Calculated properties

CCSD(T)//ωB97X-D3(BJ) run on gas-phase dissociative ionization e⁻ + LaCl2(SMe) → LaCl2 + SMe⁺ (rearranged) + 2 e⁻ (remark: not checked against measurements) finished: thermochemical reaction threshold ΔE(0 K) = 11.61 eV
B2GP-PLYP-D3(BJ)//ωB97X-D3(BJ) run on gas-phase dissociative electron attachment e⁻ + RhCp(CO)(NCMe) → Rh(CO)(NCMe)⁻ (rearranged) + Cp, NCMe: acetonitrile (remark: not checked against measurements) finished: thermochemical reaction threshold ΔE(0 K) = 1.24 eV
r2SCAN-D4//ωB97X-D3(BJ) run on gas-phase dissociative ionization e⁻ + HfCl3(NMe2) → HfCl3 + NMe2⁺ (rearranged) + 2 e⁻ (remark: not checked against measurements) finished: thermochemical reaction threshold ΔE(0 K) = 10.02 eV
CCSD(T)//ωB97X-D3(BJ) run on the gas-phase dissociative ionization e⁻ + WF5(OH) → WF5 + OH⁺ + 2 e⁻ (remark: not checked against measurements) finished: thermochemical reaction threshold ΔE(0 K) = 17.04 eV